DFT results

Formula  Space group  Case  Theory  Remark  Result
Ru atom dissolved interstitially in amorphous Zn2SiO4  -  mean over the most stable site of each cell  DD-PBE0 on r²SCAN geometries  not checked against measurements; a learned potential made the glass; charge or spin leaves the guest in some cells; an electronic state is unsure  acceptor ionization energy (−1/0) 5.24 eV
monoclinic HfO2  -  La(Hf)–V(O) complex, O sublattice position coordinated by 3 Hf atoms, mean separation 2.08 Å, total spin magnetization 0 μB (charge state +1), 1 μB (charge state 0)  r2SCAN meta-GGA  this method missed its lab check  charge-state transition level (0/+1) referenced to the VBM 3.16 eV; donor ionization energy (0/+1) 1.42 eV
rutile (O2Ti)  -  Ni(i) center  HSE06 hybrid DFT  a lower state may be missing; less sure for a partly filled d or f shell; the host's gap is unsure; this method missed its lab check  charge-state transition level (+3/+4) referenced to the VBM 0.82 eV; charge-state transition level (+3/+4) under the CBM 2.58 eV; charge-state transition level (+2/+3) referenced to the VBM 1.45 eV; charge-state transition level (+2/+3) under the CBM 1.96 eV
β-N4Si3  P6_3/m  H(i)–O(i) complex, M_tot = 1 μ_B at q = -2, M_tot = 0 μ_B at q = -3, metastable state at q = -3  DD-r²SCAN  one charge is never the lowest (negative U); the pair isn't bound at some charges  charge-state transition level (−3/−2) referenced to the VBM 6.38 eV; charge-state transition level (−3/−2) under the CBM 0.57 eV
an extra Rh atom in organosilicate glass (SiCOH) with one methyl group to each Si  -  mean over cells' lowest sites  r²SCAN+rVV10 on r²SCAN geometries  not checked against measurements; the glass is a bond-switching model  charge-state transition level (+1/+2) referenced to the VBM 0.22 eV; charge-state transition level (0/+1) referenced to the VBM 2.28 eV; acceptor ionization energy (−1/0) 4.27 eV
an extra Cu atom in amorphous GeSe2  -  mean over cells' lowest sites  r2SCAN meta-GGA  not checked against measurements; a learned potential made the glass; the guest binds to a flaw of the glass in some cells; a charge between them is left out, as it didn't stay on the guest  charge-state transition level (−1/+1) referenced to the VBM 0.59 eV
ceria (CeO2)  Fm-3m  interstitial Zn  HSE06 hybrid DFT  r2SCAN misplaces the host's 4f levels; a lower state may be missing; the host's gap may be too narrow; this method missed its lab check  charge-state transition level (+1/+2) referenced to the VBM 3.07 eV; charge-state transition level (+1/+2) under the CBM 0.55 eV
AlN  -  S(N) center, lowest-energy structure taken separately for each charge  DD-r²SCAN  not checked against measurements  charge-state transition level (0/+1) referenced to the VBM 5.84 eV; d(E_T − E_V)/dp, +1/0 level 14 meV/GPa; pressure coefficient of E_C − ε(+1/0) 30 meV/GPa
t-Te  -  Ni(i) center  r²SCAN+rVV10 with HSE06 band edges  an unsure finite-size correction; a lower state may be missing; spin-orbit coupling matters here, and is left out; less sure for a partly filled d or f shell; this method missed its lab check  charge-state transition level (0/+1) referenced to the VBM 0.14 eV; donor ionization energy (0/+1) 0.47 eV
phosphorus adatom on a free-standing trigonal-prismatic (2H) WS2 monolayer  -  -  HSE06 hybrid DFT  the same atoms are lower as another defect; such values missed their lab check  charge-state transition level (0/+1) referenced to the VBM 0.48 eV; donor ionization energy (0/+1) 1.88 eV; (+1/0) charge transition level relative to the vacuum level -5.63 eV; acceptor ionization energy (−1/0) 2.08 eV; charge-state transition level (−1/0) under the CBM 0.29 eV; (0/-1) charge transition level relative to the vacuum level -4.04 eV
HfO4Zr  Pc  H(i) center, M_tot = 0 μ_B at q = +1, M_tot = 1 μ_B at q = 0  DD-r²SCAN  one charge is never the lowest (negative U)  charge-state transition level (0/+1) referenced to the VBM 5.66 eV; donor ionization energy (0/+1) 0.67 eV
O6Pb2TiZr  R3m  Al(Pb) center, lattice site of multiplicity 3 and Wyckoff letter a, bonded to 9 O, bond lengths averaging 2.77 Å  HSE06 hybrid DFT  the host's gap is unsure; not checked against measurements  charge-state transition level (0/+1) referenced to the VBM 3.06 eV; donor ionization energy (0/+1) 0.87 eV